Compound & System & Theory & Remark & Result \\
\hline
amorphous InGaZnO_x (In/Ga/Zn molar ratio 1/2/1) & In atom (bonded to 5 O at 2.09 to 2.39 Å), sample 2, generated by quenching, no defect introduced & HSE06 on r²SCAN geometries & such values missed their lab check, which had only other elements; a learned potential made the glass & ¹¹⁵In NMR quadrupolar coupling parameter C_Q -224 MHz \\
isolated system of one neutral helium atom and one neutral lithium atom & lowest electronic state found, head-on collision, vs. center-of-mass energy & scalar-relativistic LDA & not checked against measurements & distance of closest approach at 1 eV 1.259 Å; distance of closest approach at 3 eV 1.013 Å; distance of closest approach at 10 eV 0.763 Å; distance of closest approach at 30 eV 0.537 Å; distance of closest approach at 100 eV 0.301 Å; distance of closest approach at 300 eV 0.1512 Å \\
rock salt GaN with Zn on 25% of the cation sites and Ti on 25% of the cation sites & stress-free, one quasi-random Ga24Zn12Ti12N48 cell & r²SCAN+rVV10 & - & effective coordination number of N 5.7; mean bond length of nitrogen atoms 2.111 Å \\
bond scission in a free Ru(CO)$_2$ molecule to form Ru(CO) and CO & - & CCSD(T)//ωB97X-D3(BJ) & not checked against measurements & bond cleavage energy at 0 K 1.90 eV \\